Computed values

At the r2SCAN level, tau-MnAl (P4/mmm) (remark: metallic, and in good metals electrons carry most of the heat) shows a PBEsol Wiedemann-Franz electronic thermal conductivity κel at 300 K of 52 W m-1 K-1, a B/G ratio of 1.17, a P-wave velocity VP of 6.50 km s⁻¹, a vt of 4.11 km s⁻¹, an average speed of sound of 4.52 km s⁻¹, a Debye characteristic temperature of 560 K and a minimum lattice thermal conductivity κ_min of 1.4 W m-1 K-1.
At the HSE06 level, Na3Al(SO4)3 (R-3) shows a theoretical band gap of 7.7 eV.
According to r2SCAN, rhombohedral aluminum fluoride has a single-crystal elastic constant C11 of 121 GPa, a single-crystal elastic constant C12 of -41.9 GPa, a single-crystal elastic constant C13 of 34.9 GPa, a single-crystal elastic constant C33 of 190 GPa, a single-crystal elastic constant C44 of 86.3 GPa and a single-crystal elastic constant C14 of -32.0 GPa.
According to r²SCAN+U, Nb9MoO25 (C2, monoclinic) has a theoretical band gap of 0.0 eV.
At the r²SCAN+U+rVV10 level, RbCoBr2F (P21/m, monoclinic) shows a mean Bader effective charge QB of Rb of 0.88 e, a mean Bader effective charge QB of Co of 1.24 e, a mean Bader effective charge QB of Br of -0.65 e and a mean Bader effective charge QB of F of -0.81 e.
According to r2SCAN, MgGa2Sn (P4/mmm) has a real part ε1 of the complex permittivity for 633 nm light of -39 and an ε2 at 633 nm of 20.
At the r2SCAN level, Sr2ScAlO5 (Ima2, orthorhombic) shows a hole eff. mass (c direction) of 0.49 m_0 and a hole effective mass along b of 1.0 m_0.
At the HSE06 level, Pd8Te2S (C2/m, monoclinic) shows a theoretical band gap of 0.0 eV.
At the r²SCAN shifted to the HSE06 gap with spin–orbit coupling level, PbGaBrCl2 (P21/m, monoclinic) shows an index of refraction along b at a wavelength of 589 nm of 2.19, a principal refractive index at 589 nm (40° from a) of 2.19 and a refractive index at 589 nm at 26° to the c axis of 2.22.
According to r2SCAN, Pd15GaBi4 (P4/mmm, tetragonal) has a shortest Pd–Ga distance of 2.72 Å, a NN Pd–Pd separation of 2.72 Å and a shortest Pd–Bi distance of 2.86 Å.
At the r²SCAN+U level, MgCrSi2O6 (C2/c, monoclinic) shows a modulus of the chromium nuclear quadrupole coupling e²Qq/h of 17.2 MHz, a maximum chromium nuclear quadrupole resonance (NQR) frequency of 9.56 MHz, an electric field gradient Vzz at Si of -3.36 ×10²¹ V/m² and an asymmetry parameter of the electric field gradient at Si of 0.31.
At the r2SCAN level, CuAuSb (F-43m, cubic) shows an interband imaginary permittivity ε″ at 0.5 eV of 16, an interband imaginary permittivity ε″ at 0.75 eV of 18, an interband imaginary permittivity ε″ at 1 eV of 8.7, an interband imaginary permittivity ε″ at 1.25 eV of 22, an interband imaginary permittivity ε″ at 1.5 eV of 19 and an interband imaginary permittivity ε″ at 2 eV of 30.